Calculated properties

compound	space group	theory	result
YZr2	P6/mmm, No. 191	r²SCAN	density ρ 5.84 g/cc; energy relative to the most stable decomposition products 91 meV per atom; cohesive energy (E_coh) 5.08 eV atom⁻¹; DOS at the Fermi level 0.91 per eV per atom
Al2P4Zn	Pna21, No. 33	r²SCAN	cell volume per atom 20.3 Å³ per atom
Al3MgNiY	Cmcm, No. 63	r²SCAN	density ρ 3.89 g/cc; energy relative to the most stable decomposition products -1 meV per atom; cohesive energy (E_coh) 4.07 eV atom⁻¹; DOS at the Fermi level 0.32 per eV per atom
Ba4CaO5	I4, No. 79	r2SCAN+rVV10	E_f -2.87 eV atom⁻¹